With r²SCAN with HSE06 band edges, we obtain for a Sr substitutional on Si (Sr_Si) in zinc-blende Ge₀.₅Si₀.₅ (best-case growth conditions for incorporation, μ_Sr = -1.68 eV and μ_Si = 0 eV with the elemental standard states as zero) (remark: not converged with the cell's size; not checked against measurements) a formation energy with Fermi level at valence band top (charge +1) of 3.94 eV, a formation energy with Fermi level at valence band top (charge 0) of 4.21 eV, a formation energy with Fermi level at valence band top (charge -1) of 4.87 eV, a formation energy with Fermi level at valence band top (charge -2) of 5.77 eV and a formation energy with Fermi level in mid gap of 4.21 eV.